Simulation summary

Q: What does B3LYP-D4/C-PCM give for the cleavage of the Si–Si bond in the Si cluster model SiH2(OH)-SiH(SiH3)2 by HF in water (3 further explicit waters, etchant at 1 mol/L, associative path) (remark: this method missed its lab check)?
A: The Gibbs energy rise at 25 °C (between the two points that set ωB97M-V's barrier) is 87.4 kJ/mol.

Q: What does PBE0-D3(BJ)//ωB97X-D3(BJ) give for the gas-phase dissociative electron attachment e⁻ + BCl(OEt) → B(OEt) + Cl⁻ (remark: not checked against measurements)?
A: The thermochemical threshold energy at 0 K is -0.10 eV.